DFT results

Calculations on Na₄Fr₄Te₃Se (I4mm, no. 107) with r2SCAN+D4 (remark: doubtful: it includes the strain energy of another functional's geometry) yield an excess enthalpy over a mechanical mixture of P4/nmm FrNaTe and P4/nmm FrNaSe of 7.448 meV atom⁻¹.